According to B3LYP-D4/C-PCM with no outer waters, [AsO2(HO2)2(OH)]2- in aqueous media (trigonal bipyramidal, singlet, ligand bound by 2 O, protonated at O ×2; ligand, in any protonation state: peroxide) has a bond length r(O-H) at the H bearing the most positive charge of 0.972 Å, a zero-point vibrational energy (ZPVE) of 140.2 kJ mol⁻¹ and a coordination number of As of 5. According to B3LYP-D4/C-PCM with no outer waters, aqueous [Pb(NH2OH)(H2O)5]²⁺ (distorted pentagonal pyramidal, singlet, ligand bound by 1 O on N, protonated at amine N; ligand, in any protonation state: hydroxylamine) has a bond length r(O-H) at the H bearing the most positive charge of 0.971 Å, a zero-point vibrational energy (ZPVE) of 423.3 kJ mol⁻¹ and a coordination number of Pb of 6. At the B3LYP-D4/C-PCM with no outer waters level, aqueous [Pt(NH3)2(H2O)2]²⁺ (square planar, singlet) shows a bond length r(O-H) at the H bearing the most positive charge of 0.975 Å, a zero-point vibrational energy (ZPVE) of 343.3 kJ mol⁻¹ and a coordination number of Pt of 4. According to B3LYP-D4/C-PCM with no outer waters, [Pt(NO3)(H2O)3]+ (solvent: water) (square planar, singlet, ligand bound by 1 O; ligand, in any protonation state: nitrate) has a bond length r(O-H) at the H bearing the most positive charge of 0.976 Å, a zero-point vibrational energy (ZPVE) of 247.0 kJ mol⁻¹ and a coordination number of Pt of 4. According to B3LYP-D4/C-PCM with no outer waters, Cu(C3H4N2)2(H2O)4²⁺ (aq) (octahedral, doublet, ligand bound by 2 ring N, protonated at ring N ×2; ligand, in any protonation state: pyrazole) has a bond length r(O-H) at the H bearing the most positive charge of 0.972 Å, a zero-point vibrational energy (ZPVE) of 639.4 kJ mol⁻¹ and a coordination number of Cu of 6. According to B3LYP-D4/C-PCM with no outer waters, [In(C2O4)(H2O)4]+ (solvent: water) (octahedral, singlet, ligand bound by 2 carboxyl O; ligand, in any protonation state: oxalate) has a bond length r(O-H) at the H bearing the most positive charge of 0.974 Å, a zero-point vibrational energy (ZPVE) of 328.7 kJ mol⁻¹ and a coordination number of In of 6. According to B3LYP-D4/C-PCM with no outer waters, aqueous [Al(C6H13NO4)(OH)(H2O)4]²⁺ (octahedral, singlet, ligand bound by 1 carboxyl O, protonated at alcohol O ×2 and amine N; ligand, in any protonation state: bicinate) has a bond length r(O-H) at the H bearing the most positive charge of 0.972 Å, a zero-point vibrational energy (ZPVE) of 849.1 kJ mol⁻¹ and a coordination number of Al of 6. At the B3LYP-D4/C-PCM with no outer waters level, SeO2(OH)⁻ (aq) (trigonal pyramidal, singlet) shows a bond length r(O-H) at the H bearing the most positive charge of 0.975 Å, a zero-point vibrational energy (ZPVE) of 47.5 kJ mol⁻¹ and a coordination number of Se of 3. At the B3LYP-D4/C-PCM with no outer waters level, [SiO2(C6H4NO2)(OH)]2- in aqueous media (distorted tetrahedral, singlet, ligand bound by 1 ring N; ligand, in any protonation state: picolinate) shows a bond length r(O-H) at the H bearing the most positive charge of 0.982 Å, a zero-point vibrational energy (ZPVE) of 302.0 kJ mol⁻¹ and a coordination number of Si of 4. According to B3LYP-D4/C-PCM with no outer waters, ZrCl2(OH)3(H2O)⁻ (aq) (octahedral, singlet) has a bond length r(O-H) at the H bearing the most positive charge of 0.971 Å, a zero-point vibrational energy (ZPVE) of 162.9 kJ mol⁻¹ and a coordination number of Zr of 6. According to B3LYP-D4/C-PCM with no outer waters, aqueous [WO(C3H4O3)(OH)2(H2O)] (distorted octahedral, singlet, ligand bound by 1 alcohol O and 1 carboxyl O; ligand, in any protonation state: L-lactate) has a bond length r(O-H) at the H bearing the most positive charge of 0.971 Å, a zero-point vibrational energy (ZPVE) of 335.8 kJ mol⁻¹ and a coordination number of W of 6. At the B3LYP-D4/C-PCM with no outer waters level, [Sn(C2H4O7P2)(H2O)2]2- in aqueous media (distorted seesaw, singlet, ligand bound by 2 phosphoryl O, protonated at alcohol O; ligand, in any protonation state: 1-hydroxyethane-1,1-diphosphonate) shows a bond length r(O-H) at the H bearing the most positive charge of 0.970 Å, a zero-point vibrational energy (ZPVE) of 352.1 kJ mol⁻¹ and a coordination number of Sn of 4.